Simulation summary

## Ag5BS4 in Pmmn
r2SCAN meta-GGA results
remark: may be too low, without LO-TO splitting
highest phonon frequency ω_max: 631 cm⁻¹